Simulation summary

Formula; Case; Method; Remark; Result
a-HfO2 with OH coverage of 6.7 nm⁻²; "C atom (in a molecule with no bond to the surface; bonded to 3 C and Ru; one of 2 alike) of intact adsorbed Ru(EtCp)2, θ = 0.84 nm⁻²"; PBEsol ΔSCF on r2SCAN+rVV10 geometries; "its lab check passed, but had no case like this; one small patch, and a learned potential made the glass"; E_B(C 1s) (adsorbate-free surface E_vac = 0, calibrated to one experimental line) 289.39 eV
a-Al2O3 with OH coverage of 7.2 nm⁻²; "C atom (bonded to H, 2 C and Hf; one of 8 alike) of intact adsorbed Hf(MeCp)2Me(OMe), θ = 0.45 nm⁻²"; r2SCAN ΔSCF on r2SCAN+rVV10 geometries; "its lab check passed, but had no case like this; one small patch, and a learned potential made the glass; the surface is metastable, as it has a lower form; a bond of the surface opens"; E_B(C 1s) (adsorbate-free surface E_vac = 0, calibrated to one experimental line) 289.42 eV
TiO2(001) (anatase, hydroxylated, terminal OH at 4.7 nm⁻²); "C atom (in C6H16N, which has no bond to the surface; bonded to 3 H and C; one of 3 alike) of reacted NEt3 (turned into C6H16N (with H from the slab, with no bond to the surface)), θ = 0.78 nm⁻²"; r2SCAN ΔSCF on r2SCAN+rVV10 geometries; "the real surface's full reconstruction is left out; other products may be lower"; E_B(C 1s) (adsorbate-free surface E_vac = 0, calibrated to one experimental line) 291.25 eV
adsorbate-free β-Si3N4(0001); "C atom (bonded to 3 H and N; C-N 1.48 Å; one of 4 alike) of intact adsorbed ZrCp(NMe2)3, θ = 0.67 nm⁻²"; PBEsol ΔSCF on r2SCAN+rVV10 geometries; "its lab check passed, but had no case like this; the surface is metastable, as it has a lower form; partly dissociated, with a bond stretched by over 18%"; E_B(C 1s) (adsorbate-free surface E_vac = 0, calibrated to one experimental line) 290.63 eV
α-cristobalite SiO2(101) with 4.9 single silanols per nm²; "C atom (in a molecule with no bond to the surface; bonded to 3 H and C; one of 6 alike) of intact adsorbed W(NtBu)2(NMe2)2, coverage 0.61 per nm²"; HSE06 ΔSCF on r2SCAN+rVV10 geometries; its lab check passed, but had no case like this; E_B(C 1s) (adsorbate-free surface E_vac = 0, calibrated to one experimental line) 290.16 eV
clean c-TaN(100) with a distorted structure; "C atom (bonded to 3 H and C; one of 6 alike) of intact adsorbed SiH2(NHtBu)2, θ = 0.65 nm⁻²"; RPBE ΔSCF on r2SCAN+rVV10 geometries; "its lab check passed, but had no case like this; the thin slab distorts; the surface is metastable, as it has a lower form; the slab is probably too thin, so it may be 0.4 eV off; the hole is probably overscreened in this small cell"; C 1s BE (vs. E_F, one-point calibration to experiment) 286.19 eV
clean Mo(110); C atom (bonded to 2 H, C and Si) of intact adsorbed (3-aminopropyl)triethoxysilane, θ = 0.65 nm⁻²; PBEsol ΔSCF on r2SCAN+rVV10 geometries; its lab check passed, but had no case like this; C 1s BE (vs. E_F, one-point calibration to experiment) 284.85 eV
a-InGaZnO4 with OH coverage of 6.9 nm⁻²; C atom (bonded to 2 H, C and In) of intact adsorbed (3-dimethylaminopropyl)dimethylindium, θ = 0.86 nm⁻²; PBEsol ΔSCF on r2SCAN+rVV10 geometries; "its lab check passed, but had no case like this; one small patch, and a learned potential made the glass; the surface is metastable, as it has a lower form; partly dissociated, with a bond stretched by over 18%; a bond of the surface opens"; E_B(C 1s) (adsorbate-free surface E_vac = 0, calibrated to one experimental line) 288.37 eV